Calculated properties

r²SCAN run on V2Ni3 in Cmcm finished: formation energy = -0.19 eV per atom
r2SCAN+rVV10 run on AgBi2S4 in Fd-3m finished: formation energy = -0.26 eV per atom
r²SCAN run on Ba3MgTe2O9 in P-3m1 finished: formation energy = -2.28 eV per atom
r²SCAN run on La2Ni3PtGa4 in P-4m2 finished: formation energy = -0.69 eV per atom
r²SCAN run on MgIn3Sn3 in R-3 finished: formation energy = 0.07 eV per atom
r²SCAN run on Ba3LaTa2O9 in P-3m1 finished: formation energy = -3.27 eV per atom
r²SCAN run on Nb in Fddd finished: formation energy = 0.14 eV per atom
r²SCAN run on Hf4IrGa3 in Pmm2 finished: formation energy = -0.69 eV per atom